GGA-PBEsol run on TiSi3O8 (P2/m, no. 10) finished: computed direct band gap = 1.188 eV
r²SCAN run on monoclinic aluminum niobate (C2/m, no. 12) finished: computed direct band gap = 4.252 eV
vdW-DF2 run on Ba2SiGeO6 (P21, no. 4) finished: computed direct band gap = 3.518 eV
HSE06 run on LaInO3 (lanthanum indate) (P63/mmc, no. 194), 8 GPa finished: computed direct band gap = 4.288 eV
ωB97X run on Al2Tl2SSe3 (P3m1) finished: computed direct band gap = 5.819 eV
r²SCAN+SOC run on NaGaSTe (Cc, no. 9) finished: computed direct band gap = 2.472 eV
TASK run on ordered Ga0.5Al0.5N (R3m, no. 160), (0001) biaxial strain, ε∥ = +3.6%, ε⊥ = 0 finished: computed direct band gap = 3.315 eV
AM05 run on Na2SnF6 (sodium hexafluorostannate) (P-31m, no. 162) finished: computed direct band gap = 5.494 eV
M05-2X run on SnGe2SiO8 (C2/m) finished: computed direct band gap = 7.990 eV
evGW@r²SCAN run on YHOSe (P21/m, no. 11) finished: computed direct band gap = 4.906 eV
LDA run on MgHfN2 (Pnma, no. 62) finished: computed direct band gap = 1.571 eV
GLLB-SC run on TiPdGe (F-43m), -1.5% biaxial strain in the (110) plane finished: computed direct band gap = 1.527 eV
evGW0@r²SCAN run on Al4C2SSe (I-4, no. 82), +1.8% [100]/[001] shear strain finished: computed direct band gap = 2.546 eV
HSE12 run on ordered MgS0.5Te0.5 (R3m, no. 160), (0001) biaxial strain, ε∥ = +4.5%, ε⊥ = 0 finished: computed direct band gap = 2.574 eV
mBEEF run on ordered Ge0.25Si0.75 (P3m1, no. 156), (0001)-plane biaxial strain: -2.4% finished: computed direct band gap = 1.523 eV
HSE06 run on B1 strontium sulfide finished: computed direct band gap = 3.992 eV; vs experiment: smallest direct gap 4.83 eV (NaCl structure, 2 K, at X)